Calculated properties

## Y$_3$Co$_2$Pt (#123)
r²SCAN results
absolute value of the spin moment μ$_S$ at the Co site (SOC included): 1.45 μ_B
net spin moment with SOC: 1.13 μB per formula unit

## Tl2Cu2PaS4 (C2/m)
r²SCAN results
absolute value of the spin moment μ$_S$ at the Pa site (SOC included): 0.62 μ_B
net spin moment with SOC: 0.86 μB per formula unit

## FePt$_6$Cu (#225)
r²SCAN results
absolute value of the spin moment μ$_S$ at the Fe site (SOC included): 3.51 μ_B
absolute value of the spin moment μ$_S$ at the Pt site (SOC included): 0.19 μ_B
net spin moment with SOC: 4.38 μB per formula unit

## K$_2$TlTiCl$_6$ (#2)
r²SCAN+U+rVV10 results
absolute value of the spin moment μ$_S$ at the Ti site (SOC included): 0.83 μ_B
net spin moment with SOC: 1.00 μB per formula unit